First-principles data

formula & symmetry & system & theory & remark & result \\
\hline
L10 CoNi & - & - & r²SCAN & - & volume 10.6 A^3/atom \\
LiAg$_3$Sc$_4$S$_8$ & R$\bar{3}$m & - & r²SCAN+rVV10 & - & mass per unit volume 4.22 g/cc; energy above the convex hull of competing phases 27 meV per atom; cohesive energy 4.85 eV atom⁻¹ \\
In$_3$TaO$_6$ & P312 & - & TASK & - & calculated energy band gap 3.66 eV \\
YIn$_7$N$_8$ & P3m1 & - & a fit to the RPA's screening (on r²SCAN's bands) & - & range-separation parameter μ 1.30 Å⁻¹ \\
Li$_2$CrTi$_9$N$_{12}$ & Cmmm & wavelength: 633, thickness: 10 & r²SCAN, for the best-conducting or the mean polarisation & above a zero of ε1 at 1.65 eV that is too damped to count & ħω_p of the lowest plasmon (most conductive polarisation or polarisation average) 12.36 eV \\
ScZr & P$\bar{6}$m2 & start: PBEsol & G₀W₀@PBEsol & - & electron lifetime at 2 eV (G0W0 on PBEsol) 3.1 fs; electron inelastic mean free path at 2 eV (G0W0 on top of PBEsol) 0.8 nm; G0W0/PBEsol hot-hole lifetime at 2 eV 1.7 fs; hole inelastic mean free path at 2 eV (G0W0 on top of PBEsol) 0.6 nm; electron inelastic mean free path at 5 eV (G0W0 on top of PBEsol) 0.3 nm \\
Ba$_3$AlO$_4$ & I4/mcm & - & r²SCAN & - & modulus of rigidity (G) 40 GPa; E 102 GPa \\
Si$_3$As$_2$Se$_8$ & Pccm & - & r²SCAN & - & lowest plasma energy ħω_p over all polarisations 0.08 eV; principal plasma energy ratio ħω_p,mid/ħω_p,max 0.81; solar absorptivity of a planar surface 53 %; visible light transmittance of a film 10 nm thick 78 %; quasi-static Q$_{LSPR}$ (−ε$_1$/ε$_2$) at 633 nm 0.15; reflectivity R(λ = 633 nm) 50 % \\